| Formula | Case | Method | Bond length C-H [Å] | Bond length C-C [Å] | Height above the adsorbate-free surface's top heavy atom [Å] |
|---|---|---|---|---|---|
| hydroxylated monoclinic HfO2(001), with 7.6 bridging OH per nm² | C atom (bonded to 3 H and C) of intact adsorbed EtSH, coverage 0.95 per nm² | r2SCAN+rVV10 | 1.09 | 1.52 | 2.5 |